{"formula": "SrGa2Se2S2", "sg": "No. 66", "xc": "r2SCAN+rVV10", "elastic constant C44 [GPa]": 16.6, "elastic constant C55 [GPa]": 24.9, "elastic constant C66 [GPa]": 25.3}
{"formula": "TaNb2Sn", "sg": "P42/mmc", "xc": "r²SCAN", "avg. Bader charge (Ta) [e]": 0.24, "avg. Bader charge (Nb) [e]": 0.35, "avg. Bader charge (Sn) [e]": -0.94}
{"formula": "Zn4Ta2O9", "sg": "No. 165", "xc": "HSE", "computed direct band gap [eV]": 4.88, "computed Eg (with SOC) [eV]": 4.77, "computed direct band gap with SOC [eV]": 4.84}
{"formula": "Sr3Fe3TaSi2O14", "sg": "No. 150", "xc": "HSE", "highest Fe on-site moment magnitude within atom-centered spheres [μ_B]": 3.87, "highest O on-site moment magnitude within atom-centered spheres [μ_B]": 0.16}
{"formula": "Zr(O2)(SO4)", "sg": "No. 62", "xc": "r²SCAN", "effective electron mass in the b direction [m0]": 0.61, "electron effective mass along c [m0]": 5.9}
{"formula": "Sr2FeNbO6 (strontium iron niobate)", "sg": "No. 14", "xc": "r2SCAN+U", "number of 3d electrons per iron atom in filled states": 5.6, "band center ε_3d − E_VBM of occupied Fe states [eV]": -5.48, "number of 4d electrons per niobium atom in filled states": 2.6, "band center ε_4d − E_VBM of occupied Nb states [eV]": -3.69, "number of 2p electrons per oxygen atom in filled states": 5.1, "band center ε_2p − E_VBM of occupied O states [eV]": -2.18}
{"formula": "Sc3Ni8Pd", "sg": "No. 160", "xc": "r2SCAN + spin-orbit coupling", "orbital moment per Pd atom (M ∥ c) [μ_B]": 0.005, "Pd orbital moment for magnetization along the a axis [μ_B]": 0.006}
{"formula": "VNi2B4", "sg": "No. 71", "xc": "r²SCAN", "principal component of the electric field gradient at the vanadium site [×10²¹ V/m²]": 1.28, "η of the EFG at V": 0.87, "V NQCC (absolute value) [MHz]": 1.60, "highest nuclear quadrupole resonance frequency of vanadium [MHz]": 0.316, "principal component of the electric field gradient at the nickel site [×10²¹ V/m²]": 3.68, "η of the EFG at Ni": 0.65}
{"formula": "KLiSeO3·2H2O", "sg": "No. 1", "xc": "r²SCAN", "me* (DOS) [m0]": 2.1, "effective density of states in the conduction band at 300 K [cm⁻³]": 7.8e+19, "ΔE to next CB [eV]": 0.34, "hole effective mass mp* [m0]": 5.0, "hole density-of-states effective mass [m0]": 11, "NV (300 K) [cm⁻³]": 9.5e+20}
{"formula": "SrCa3Ni", "sg": "No. 31", "xc": "r2SCAN+rVV10", "principal component of the electric field gradient at the strontium site [×10²¹ V/m²]": -2.95, "η of the EFG at Sr": 0.24, "Sr NQCC (absolute value) [MHz]": 21.7, "highest nuclear quadrupole resonance frequency of strontium [MHz]": 3.61, "principal component of the electric field gradient at the nickel site [×10²¹ V/m²]": 1.33, "η of the EFG at Ni": 0.48}
{"formula": "SrCr(PO4)2", "sg": "No. 12", "xc": "r2SCAN+U", "μ_0M_s [T]": 0.16}
{"formula": "Na8Cu5O10", "sg": "No. 8", "xc": "HSE", "computed direct band gap [eV]": 1.84}